Simulation summary

According to MACE-MPA-0 (machine-learned potential), a neutral vacancy on the O sublattice (site 6 of 8) in HfZrGe₂O₈ (#6) (24-atom cell, from the pure elements) has a defect formation enthalpy ΔHf of 3.98 eV.
According to HSE03, the (110) surface of Fe2IrAl3 (P4/mmm) (8.2 Å film) has a computed Eg of 0.00 eV.
According to r²SCAN, the (100) surface of LaAg2Al2 (I4/mmm) (4.5 Å film) has an average distance from each atom to its closest neighbor of 2.727 Å, a slab thickness between the outermost nuclei of 2.570 Å and a shortest interatomic distance of 2.629 Å.
At the r2SCAN+SOC level, Mo₃Zn (#223) shows a DOS within ~0.4 eV of EF of 0.661 states/eV per atom.
At the PBEsol level, substitutional Cd on the In site (site 3 of 3) in In₆AlSb₇ (#1) (1 in 12) shows a cell parameter a of 6.450 Å, a unit cell dimension b of 7.901 Å, a c of 10.21 Å, an avg. dopant–NN distance (4 neighbors) of 2.780 Å and a volume change per atom of -0.844 %.
At the N12 level, Ca₅Zn₄Ga (1 1 0) (#123) (10.2 Å film) (remark: doubtful: it includes the strain energy of another functional's geometry) shows a surface energy σ of 0.77 J m⁻².
According to optB88-vdW, Ir₂Co₅ (112̄0) (#166) (5.2 Å film) (remark: doubtful: it includes the strain energy of another functional's geometry) has a surface energy σ of 2.87 J m⁻².
At the HSE06 level, substitutional Cd on the Ir site in Ba₂IrO₄ (#139) (1 in 5) shows a ΔE_sub of -0.46 eV.
At the r²SCAN level, a neutral Ti antisite on the Al site (next to 3 Al, 1 Cu and 8 Ti) in Ti₅Cu₂Al₃ (#2) (30-atom cell, from the pure elements) shows a defect formation enthalpy ΔHf of 1.17 eV.
According to PBEsol, Pb substituting for Si (site 3 of 3) in Fe11Si5 (Pm-3m) (1 in 10) has a ΔE_sub of 4.53 eV.
According to r²SCAN, ZrTi2TaGe2 (P4mm) has a DOS within ~0.4 eV of EF of 0.664 states/eV per atom, a GH of 76.20 GPa, a Young's modulus (Voigt–Reuss–Hill average) of 196.3 GPa, a C11 of 210.3 GPa, a C12 of 140.4 GPa and a C13 of 96.25 GPa.
At the HISS level, a neutral vacancy on the Ca sublattice (11-fold site) in Ca₃Mg₂Ga₄ (#12) (27-atom cell) shows a DOS within ~0.4 eV of EF of 0.334 states/eV per atom.
According to PBEsol, USbSe (1 0 0) (#129) (10.2 Å film) has a net magnetic moment μ of 0.85 Bohr magnetons per atom.
According to HSE06, BeCdHgTe₃ (0 1 0) (#8) (6.5 Å film) has an electron affinity (EA) of 3.46 eV.
According to PBEsol, Ga4BP5 (R3m) has a C13 of 45.71 GPa, a C33 of 210.0 GPa, a C44 of 53.03 GPa, a Poisson's ratio from the Hill-averaged bulk and shear moduli of 0.243, a Vickers hardness predicted by an empirical model of 8.755 GPa and a polycrystalline longitudinal sound velocity of 6.519 km/s.
According to PET-OMat-S (machine-learned potential), Nb2TaMo5W (Cm) has a ΔEf of -0.09 eV atom⁻¹.
At the HSE06 level, Hg substituting for Zn (next to 8 Zn) in YScZn6 (P4/mmm) (1 in 24) shows a ΔE_sub of 0.13 eV.
At the r2SCAN+D3(BJ)-ATM level, VAgAl₂ (1 1 0) (#123) (7.8 Å film) shows a work function of 4.43 eV.
At the HSE06 level, Sr₂Sb₂Te (1 0 1) (#139) (16.6 Å film) shows an electron affinity (EA) of 2.52 eV.
At the PBEsol level, Ti₅AlPb₂ (1 0 1) (#140) (4.6 Å film) shows a work function of 4.05 eV.
According to WC, a neutral Al-on-Ga antisite in SrGa2Al6 (P4/mmm) (36-atom cell, from the pure elements) (remark: doubtful: it includes the strain energy of another functional's geometry) has a defect formation enthalpy ΔHf of 0.45 eV.
According to r2SCAN+rVV10, a neutral F vacancy (site 3 of 4) in TlInTiF6 (Cm) (36-atom cell, from the pure elements) (remark: doubtful: it includes the strain energy of another functional's geometry) has a defect formation enthalpy ΔHf of 5.16 eV.
At the MACE-MPA-0 (machine-learned potential) level, substitutional Si on the Al site (site 1 of 2) in In₄Al₂P₃As₃ (#156) (1 in 8) shows a ΔE_sub of 1.31 eV.
At the PBEsol level, Sr₄Zn₄BiAs₃F₄ (#107) shows a speed of sound (shear waves, polycrystal) of 2.114 km/s and a Debye temperature ΘD from the average sound velocity of 260.6 K.